Calculated properties

formula & space group & case & method & remark & result \\
\hline
(101)-oriented LaOsGe$_3$ surface & #107 & - & r2SCAN & - & E$_{surf}$ 1.29 J/m² \\
Zr$_5$In$_4$ & #193 & wavelength: 1550, thickness: 10 & PBEsol, for the best-conducting or the mean polarisation & above a zero of ε1 at 1.08 eV that is too damped to count & lowest plasmon energy for the most conductive or the average polarisation 13.59 eV \\
Pd$_2$Bi & #139 & - & Meep, on r2SCAN & - & wire-grid PER at 365 nm 25.6 dB; wire-grid transmission for the passed polarisation at 365 nm 67 % \\
SrCa(O2)2 & C2 & - & DD-r2SCANH with spin-orbit coupling & - & theoretical energy gap 6.96 eV \\
Ca$_4$MgAl$_2$Si$_3$O$_{14}$ & #1 & - & HSE06 & - & theoretical energy gap 6.03 eV \\
MgHg$_4$Te$_5$ & #119 & - & r2SCAN+rVV10 & - & formation energy from the elements -0.33 eV per atom \\
antifluorite Rh$_2$As & - & gap: HSE06, wavelength: 193, period: 100, width: 30, height: 150 & Meep, on PBEsol & - & wire-grid PER at 193 nm 15.1 dB; wire-grid transmission for the passed polarisation at 193 nm 25 % \\
Rb$_4$OCl$_2$ & #122 & - & r2SCAN+rVV10 & - & formation energy from the elements -1.76 eV per atom \\
(210)-oriented orthorhombic Gd$_2$TiO$_5$ surface & - & - & r2SCAN & - & ionization potential (IP) 6.41 eV \\
(11$\bar{1}$)-oriented LaCuTe$_2$ surface & #14 & - & r2SCAN & - & ionization potential (IP) 4.85 eV \\
Nb3SiN & Cmcm & - & r2SCAN & - & modulus of rigidity (G) 124 GPa; tensile modulus 317 GPa \\
LiSc4Al3 & R-3m & - & r2SCAN & - & modulus of rigidity (G) 44 GPa; tensile modulus 109 GPa \\
Sc$_3$ZrN$_3$ & #12 & spin-orbit: if heavy & r2SCAN & - & ω$_{log}$ 36.7 meV; clean-limit λ$_L$ (r2SCAN, SOC-corrected where applicable) 70 nm; intrinsic coherence length ξ$_0$ (r²SCAN, SOC-corrected where applicable) 1687 nm; λ$_{ep}$⟨(ħω)²⟩ in r²SCAN, including any correction for spin–orbit coupling 644 meV² \\
Sc$_4$PdZn$_3$ & #229 & - & r2SCAN & - & magnetization M 0.00 μB/atom \\
Zn$_2$TeS & #8 & - & strained cells' stresses (r2SCAN+rVV10) & - & P-wave modulus (AMSET input) 103 GPa \\
NiPt$_3$Si$_4$ & #6 & - & r2SCAN & - & minimum over directions of the r2SCAN phonon-limited resistivity ρ at room temperature 18.49 uOhm cm \\